Simulation summary

Within HSE06 hybrid DFT, indium at the zinc position adjacent to nitrogen at the oxygen position in zincite (zinc monoxide) (charge-state-specific ground-state geometry) (remark: it may have changed its form; not checked against measurements) is found to have a ΔE$_{form}$ (-2% biaxial strain, (001) plane, q = +1, E$_{F}$ at VBM) of 200 meV.

Boron at the carbon position adjacent to sulfur at the carbon position in 4H-carborundum (P6$_{3}$mc) (charge-state-specific ground-state geometry) was studied in HSE06 hybrid DFT (remark: a charge isn't stable at this strain; not checked against measurements), where its ΔE$_{form}$ (-2% biaxial strain, (001) plane, q = -1, E$_{F}$ at VBM) equals 793 meV.